r2SCAN-D4//ωB97X-D3(BJ) gives the vapor-phase conversion of Co(CO)3 into Co(SiH3)2(CO)3 via Si2H6 oxidative addition (remark: the same calculation in ωB97M-V missed its lab check on transition metals' reaction enthalpies; the bond is only partly broken in the product) a reaction enthalpy ΔH_r (298 K) of -88.4 kJ/mol.

harmonic transition-state theory on r2SCAN+rVV10//rev-vdW-DF2 gives the dissociation of adsorbed Mo(NH3)Br2 into adsorbed Mo(NH3)Br and Br on Mo/N-terminated β-Mo2N(001) (remark: the same calculation in rev-vdW-DF2 missed its lab check on barriers) a log10(k_1/s⁻¹), forward step, T = 200 °C of 7.0, a log10(k_1/s⁻¹), forward step, T = 300 °C of 8.0, a log10(k_1/s⁻¹), forward step, T = 400 °C of 8.7 and a log10 of the reverse rate constant in s⁻¹ at 300 °C, per site at unit coverages of 8.2.

PBEsol + dilute-defect thermodynamics predicts that an Al-on-La antisite (Al(La)) in Al2La [Fd-3m, #227] (remark: not checked against measurements) has an apparent activation energy of defect formation at 300 °C in the perfectly stoichiometric compound of 1.48 eV, an Arrhenius formation energy at 300 °C in Al-rich material (0.2 at.% excess Al) of 0.00 eV and an Arrhenius formation energy at 300 °C in La-rich material (0.2 at.% excess La) of 3.43 eV.

r2SCAN+rVV10 gives a wurtzite AlN(0001) film sandwiched between O-terminated RuO2(100) electrodes under short-circuit conditions (8 cation planes thick, rutile RuO2 strained to fit the film, single domain, at the interface that the polarization points toward) (remark: not checked against measurements; an electrode reconstructed; an interface reacted) an interlayer spacing between the last cation layer of the film and the first electrode layer of 1.19 Å, a buckling of the first electrode layer of 2.61 Å, an area-normalized Bader charge of the adjacent half-electrode of -7.15 e/nm², an average net charge on the film's outermost nitrogen atoms from Bader analysis of -2.33 e and a Δz_max of the film's N beyond its outermost cations of 1.31 Å.

r2SCAN with a full core hole predicts that an O atom (neighbours Zn at 1.91 Å (which has 4 O), Zn at 1.91 Å (4 O), Zn at 1.94 Å (4 O), Zn at 2.05 Å (5 O)) in amorphous In-Zn oxide (In:Zn = 1:3) (defect-free, quenched sample 4, 1 eV broadening, energy scale calibrated to ZnO's measured peak) (remark: not checked against measurements; a learned potential made the glass) has an O K-edge absorption intensity at the top of peak 1 of 3 (as a cross section) of 1.01 Mb, a X-ray absorption cross-section σ at the 2nd of 3 O K-edge peaks of 1.04 Mb and an O K-edge absorption cross section at the 3rd of 3 peaks of 0.47 Mb.

rev-vdW-DF2 gives SiH3F adsorbed on Ru/Si-terminated CsCl-type RuSi(110) (remark: some starts fell apart, so it may be short-lived) a minimum bond length from adsorbed-species silicon to surface ruthenium of 2.43 Å, a minimum bond length from adsorbed-species hydrogen to surface ruthenium of 1.68 Å, a d_F–Si of the adsorbed species of 1.62 Å and a maximum Si–H bond distance in the adsorbate of 1.82 Å.

PBEsol ΔSCF on r2SCAN+rVV10 geometries predicts that a C atom (bonded to H, N and 2 C; one of 2 alike) of intact adsorbed SiH3(NiPr2) on bare RuAl(110) (coverage 1.00 per nm²) (remark: not checked against measurements; at best metastable, as a reacted form is lower) has a core-level C 1s binding-energy shift (relative to C bonded to H, N and 2 C in gaseous SiH3(NiPr2), after adding the adsorbate-free surface's work function) of -0.78 eV.

r2SCAN+rVV10 predicts that vacancy-compensated Sm-doped Pca2₁ Hf0.5Zr0.5O2, Sm on 6.25% of cation sites and vacancies on 1.56% of O sites (stress-free, one quasi-random Hf15Zr15Sm2O63 cell) has an effective coordination of Sm atoms of 6.4, a mean interatomic distance from Sm to its bonded neighbors of 2.320 Å, an effective coordination of Hf atoms of 6.7, a mean interatomic distance from Hf to its bonded neighbors of 2.132 Å, an effective coordination of Zr atoms of 6.6 and a mean interatomic distance from Zr to its bonded neighbors of 2.141 Å.

r2SCAN+rVV10 predicts that a short-circuited metal-insulator-metal stack (metal: Rh(111), insulator: wurtzite Al0.67Sc0.33N(0001)) (8 cation planes thick, ordered alloy with zigzag chains of the rarer cation, fcc Rh strained to fit the film, abrupt single-domain model, planes counted from the interface that the polarization points away from) (remark: not checked against measurements) has a polar cation–anion off-centring along the film normal in cation layer 1 of 0.47 Å, a polar cation–anion off-centring along the film normal in cation layer 2 of 0.50 Å, a polar cation–anion off-centring along the film normal in cation layer 3 of 0.51 Å, a polar cation–anion off-centring along the film normal in cation layer 4 of 0.51 Å, a polar cation–anion off-centring along the film normal in cation layer 5 of 0.51 Å and a polar cation–anion off-centring along the film normal in cation layer 6 of 0.50 Å.

DFT-r2SCAN gives near-interface regular Si-Si bond in SiO2 on Si(001) (1.6 Å into the Si from interface 2, at a site bonded to 1 O + 3 Si, Fermi level at the VBM of Si) (remark: one site in one model; not checked against measurements) a formation energy referenced to the neutral as-built site, charge state 0 of 0.00 eV.

DFT-r2SCAN predicts that interstitial H in cubic BAs [F-43m] (in its lowest form at each charge) (remark: not checked against measurements) has a relaxation volume in charge state 0 of 8.7 Å³, a slope of the defect formation energy versus biaxial strain in the (001) plane (tensile positive) for charge state 0 of -118 meV/%, a rate of change of the formation energy with uniaxial-stress tensile strain along [110], q = 0, lowest value over orientations of -107 meV/% and a strain derivative of the defect formation energy for uniaxial stress along [110] (tensile strain positive), charge state 0, maximum over defect orientations of -9 meV/%.

r2SCAN-D4/SMD//B3LYP-D4 predicts that the Si-N cleavage reaction in silicon nitride wet etching by aqueous OH⁻ (model cluster Si(OH)3-NHSiF3) (3 further explicit waters, etchant at 1 mol/L, associative path) (remark: this method missed its lab check; the change with temperature is unreliable; a lower path may exist; ωB97M-V's Si-N barriers are far below those from measured etch rates) has a log10 of the per-bond transition state theory rate in s⁻¹ at 80 °C in 1 M etchant of 0.6.

r2SCAN+SOC predicts that YAgSi [P-62m, #189] (r2SCAN structure) has a G/A (ballistic) across (0001) of 0.101 ×10¹⁵ S/m², a G/A (ballistic) across (10-10) of 0.0563 ×10¹⁵ S/m², a G/A (ballistic) across (11-20) of 0.0555 ×10¹⁵ S/m² and a G/A (ballistic) across (10-11) of 0.0917 ×10¹⁵ S/m².

RPBE//rev-vdW-DF2 gives the surface reaction CCHCHCHCH(C)O(ads) + O(ads) → CCHCCHCH(C)O(ads) + OH(ads) on Ru(10-15) (remark: a much lower path may exist) an activation energy relative to the separately adsorbed reactants of 2.22 eV.

PBEsol on rescaled r2SCAN geometries gives RhSi [Pnma, #62] (remark: not checked against measurements) a bulk Sharvin conductance per unit area in the [100] direction at 300 K of 0.119 ×10¹⁵ S/m².

optB88-vdW//PBE0-D3(BJ) predicts that the gas-phase reaction Al(CH3CH(CH2)CH3)2(iPr-amd) → Al(CH3CH(CH2)CH3)(iPr-amd)(CH3) + CH3CHCH2 (iPr-amd: N,N'-diisopropylacetamidinate) (remark: the same calculation in ωB97M-V missed its lab check on main-group barriers) has an enthalpy barrier at 298 K for one step of 210.0 kJ/mol.